First-principles data

Q: What does RPBE on rescaled rev-vdW-DF2 geometries give for a single Cu-for-Si substitution in the terminating Co/Si plane of CoSi2(110) (remark: the same calculation in rev-vdW-DF2 missed its lab check on pure metals)?
A: The substitution energy of Cu for Si relative to bulk Cu and bulk Si is 0.79 eV and the segregation energy E_seg with respect to the same type of site at a depth of 3.8 Å (negative if this site is favoured) is -0.55 eV.

Q: What does r2SCAN-D4//ωB97X-D3(BJ) give for gaseous Ge(O)H2 (name: dihydridooxogermanium) (remark: this method's mean absolute error is over its lab check's limit)?
A: The vertical ionization potential is 10.00 eV.

Q: What does CCSD(T)//ωB97X-D3(BJ) give for the gas-phase dissociative ionization e⁻ + SiH2(iPr) → SiH2⁺ + iPr + 2 e⁻ (remark: not checked against measurements)?
A: The thermodynamic energy threshold E_thr at 0 K is 11.54 eV.

Task: estimate the r2SCAN+rVV10 result for the reaction RuCp2 → C10H9Ru* + H* (by C-H scission; RuCp2 = bis(cyclopentadienyl)ruthenium) at a full inhibitor layer of ethanol (bound by EtOH → C2H5O* + ½ H2; 5.7 per nm²), less one molecule per cell, on clean Ru(0001) (slab cell with a surface area of 1.57 nm²) (remark: not checked against measurements; the inhibitors move aside, over an unknown barrier; the top may be a constrained point on the way into the layer).
Answer: transition-state level, with the zero of energy at the separated reactants -0.44 eV and shift of the transition-state energy by the inhibitor, inhibited less uninhibited surface, each at its best site 1.64 eV

Q: What does LAK on r2SCAN geometries give for a Zn atom (bonded to 4 O; 3.44 Å from the defect) at an O vacancy holding two H (charge +2; as one H on metal and a hydroxyl; the missing O was bonded to 2 In and 2 Zn; nearest metals Zn at 1.9 Å, In at 2.0 Å, In at 2.3 Å, Zn at 3.0 Å and Zn at 3.5 Å) in non-crystalline In-Zn oxide of metal composition In:Zn = 1:2 (remark: such values missed their lab check; a learned potential made the glass; the sign means little, as η is near 1)?
A: The nuclear quadrupole coupling constant C_Q of ⁶⁷Zn is -7.3 MHz.

Task: estimate the scalar-relativistic CCSD(T) result for an isolated pair of neutral Li and Br atoms (lowest electronic state found, head-on collision, by centre-of-mass energy) (remark: not checked against measurements).
Answer: r_min(E = 1 eV) 1.462 Å, r_min(E = 3 eV) 1.389 Å, r_min(E = 10 eV) 1.221 Å, r_min(E = 30 eV) 0.972 Å, r_min(E = 100 eV) 0.680 Å and r_min(E = 300 eV) 0.477 Å

Task: estimate the PBEsol on r2SCAN geometries result for interstitial C (1.4 Å outside the electrode's outer plane that the polarization points towards; nearest its centre are C at 0.0 Å, Ti at 2.1 Å and Hf at 2.1 Å) in a stack of TiN(111)–orthorhombic Hf0.5Zr0.5O2–TiN(111) sandwich structure with its oxygen content raised by 5.6 atoms/nm² (remark: atoms' shifts narrowly missed their lab check; one small model of the interface; the oxide has a head-to-head domain wall; includes a wider rearrangement of the stack).
Answer: initial-state O 1s binding energy shift due to the defect, for a single atom 3.4 Å from the defect centre -0.13 eV

Task: estimate the r²SCAN result for Li on Al's site in Al3Sc [Pm-3m] (rich limits set by the pure elements or spontaneous vacancies, ignoring other compounds) (remark: not checked against measurements).
Answer: dissolution energy of Li from bulk Li (Al-rich) 0.31 eV and dissolution energy of Li from bulk Li (Sc-rich) -0.34 eV

Task: estimate the scalar-relativistic r2SCAN result for an isolated pair of neutral P and Pt atoms (lowest electronic state found).
Answer: E(HOMO) at a distance of 0.25 Å -4.47 eV, E(HOMO) at a distance of 0.3 Å -5.41 eV, E(HOMO) at a distance of 0.35 Å -5.40 eV, E(HOMO) at a distance of 0.4 Å -5.41 eV, E(HOMO) at a distance of 0.45 Å -5.65 eV and E(HOMO) at a distance of 0.5 Å -6.09 eV

Task: estimate the HSE06 on r2SCAN geometries result for a Zn atom (bonded to 4 O; 3.61 Å from the defect) at interstitial H (charge -1; as H on metal; nearest metals Ga at 1.6 Å, Zn at 2.1 Å, Ga at 2.7 Å, Ga at 3.1 Å and Ga at 3.2 Å) in In-Ga-Zn oxide (amorphous, 1:2:1 metal atomic ratio) (remark: such values missed their lab check; a learned potential made the glass; usually not the lowest form at this charge; includes a lasting rearrangement of the glass).
Answer: nuclear quadrupole coupling constant C_Q of ⁶⁷Zn 36.0 MHz

Q: What does ωB97M-V//r2SCAN+rVV10 give for the reaction O-H* + O-Ru(C5H5)* → (O)2Ru* + CpH (later ligand exchange; following O-H* + RuCp2 → O-Ru(C5H5)* + CpH; the grafted Ru is bonded to one O and one OH of the surface) on OH-terminated amorphous SiO2 (4.1 OH/nm²) (lateral cell area of 1.45 nm²) (remark: not checked against measurements; one patch of a glass that a learned potential made)?
A: The reaction energy to separated products at the most favourable site found is 3.51 eV.

Q: What does RPBE on r2SCAN+rVV10 geometries give for a polar orthorhombic Hf0.5Zr0.5O2(001) thin film (space group Pca2_1) with silicon-terminated WSi2(001) top and bottom electrodes shorted together (8 cation planes thick, ordered alloy, tetragonal WSi2 strained to fit the film, abrupt single-domain model, polarization counted from cubic fluorite) (remark: the same calculation in r2SCAN+rVV10 missed its lab check; includes any change in the interface's bonding)?
A: The switching-induced shift of the electron injection barrier (P away from minus toward the electrode) is -0.58 eV.

Task: estimate the r²SCAN result for magnesium-doped P6₃mc GaN with 2.08% substitution on the gallium sublattice (9.2×10²⁰ dopant atoms/cm³) (periodically repeated neutral dopants, lattice constants fixed at the undoped r2SCAN values) (remark: not checked against measurements).
Answer: mean stress-free linear lattice strain 0.076 %, stress-free strain along c 0.073 %, fractional change in lattice spacing normal to c if the supercell were relaxed 0.077 %, solute lattice expansion coefficient (linear strain per solute number density) 0.83 Å³ and calculated lattice-strain contribution to the doping-induced band gap change -0.015 eV

Task: estimate the scalar-relativistic Hartree-Fock result for a single gas-phase pair of neutral F and Mn atoms (lowest-energy electronic solution found, vs. two non-interacting atoms) (remark: not checked against measurements).
Answer: pair potential V(r) at r = 1.5 Å -0.902 eV

Q: What does r2SCAN-D4//ωB97X-D3(BJ) give for the gas-phase dissociation GeCl2Br → GeClBr + Cl (remark: not checked against measurements)?
A: The bond strength (BDE, 0 K) is 2.17 eV.

Task: estimate the optB88-vdW//r2SCAN+rVV10 result for the reaction [C4H9O3P]H* + MoOCl4 → [C4H9O3P]MoOCl3* + HCl at a full inhibitor layer of butylphosphonic acid (bound by BuPO3H2 + OH* → PC4H10O3* + H2O; 5.4 per nm²), less one molecule per cell, on amorphous Al2O3 with 7.2 OH per nm² (1.11 nm² cell) (remark: not checked against measurements; a chelated product may be lower; one patch of a glass that a learned potential made; the reference layer relaxed to a lower form; the slab has a lower form).
Answer: energy change of reaction from isolated reactants to adsorbed products -0.72 eV and ΔE_rxn (separated reactants → separated products) -0.53 eV

Q: What does LAK on r2SCAN geometries give for an O atom (bonded to 4 In; to 3 In without the defect; 3.51 Å from the defect) at interstitial H (charge +1; as a hydroxyl; nearest metals In at 2.7 Å, In at 2.8 Å, In at 2.8 Å, In at 3.0 Å and In at 3.0 Å) in non-crystalline In-Ga oxide of metal composition In:Ga = 3:1 (remark: such values missed their lab check; a learned potential made the glass; includes a lasting rearrangement of the glass)?
A: The ¹⁷O quadrupole coupling C_Q (eQV_zz/h) is 1.73 MHz.

Q: What does harmonic transition-state theory on rev-vdW-DF2 give for SiHCl* dissociation to SiCl* and H* on Mo/Si-terminated t-MoSi2(110) (remark: this method missed its lab check on barriers; the path may rise further; the barrier may be far too high, as the path may not begin at the reactant's lowest pose; only an estimate, as no saddle converged)?
A: The 200 °C forward rate constant, log10(k/s⁻¹) is 7.9, the 300 °C forward rate constant, log10(k/s⁻¹) is 8.9, the 400 °C forward rate constant, log10(k/s⁻¹) is 9.5 and the lg(k_rev/s⁻¹) at 300 °C, site-normalised, unit coverages is 8.4.

Q: What does B2GP-PLYP-D3(BJ)//ωB97X-D3(BJ) give for neutral loss of CO on electron ionization of gaseous FeH(CO)4 (products: FeH(CO)3⁺ + CO + 2 e⁻) (remark: not checked against measurements)?
A: The thermodynamic energy threshold E_thr at 0 K is 10.36 eV.

Q: What does B2GP-PLYP-D3(BJ)//ωB97X-D3(BJ) give for the gas-phase dissociation SiEt(OMe)2 → Si(OMe)2 + C2H5 (remark: not checked against measurements)?
A: The bond strength (BDE, 0 K) is 1.50 eV.

Q: What does rev-vdW-DF2 give for OH/RhSi(011) adlayer system with Si termination (MnP-type, b < a < c) (lateral cell area: 1.58 nm²) (remark: not checked against measurements; the surface itself rearranges; lies above a mixture of thinner and denser layers in rev-vdW-DF2)?
A: The average formation energy per adsorbate with respect to H2O and H2 gases, 6.3 adsorbates/nm² is -1.01 eV, the average formation energy per adsorbate with respect to H2O and H2 gases, 7.6 adsorbates/nm² is -0.89 eV, the average formation energy per adsorbate with respect to H2O and H2 gases, 10.1 adsorbates/nm² is -0.70 eV and the average formation energy per adsorbate with respect to H2O and H2 gases, 12.6 adsorbates/nm² is -0.61 eV.

Task: estimate the B3LYP-D4/C-PCM with no outer waters result for aqueous [Ni(C3H10N2)(H2O)4]²⁺ (octahedral, triplet, ligand bound by 2 amine N; ligand, in any protonation state: 1,3-diaminopropane).
Answer: highest normal-mode frequency (harmonic) 3831 cm⁻¹

Task: estimate the PBE0-D3(BJ)//ωB97X-D3(BJ) result for the gas-phase dissociative ionization e⁻ + Ir(thd)(CO) → Ir(thd)⁺ + CO + 2 e⁻ (thd: 2,2,6,6-tetramethyl-3,5-heptanedionato) (remark: not checked against measurements).
Answer: thermodynamic energy threshold E_thr at 0 K 9.86 eV

Task: estimate the PBE0-D3(BJ)//ωB97X-D3(BJ) result for the gas-phase insertion Pt(CH3)2(cod) + SiH2 → Pt(SiH2CH3)(CH3)(cod) (cod: 1,5-cyclooctadiene) (remark: the same calculation in ωB97M-V missed its lab check on transition metals' reaction enthalpies).
Answer: molar reaction enthalpy ΔrH at T = 298 K -330.4 kJ/mol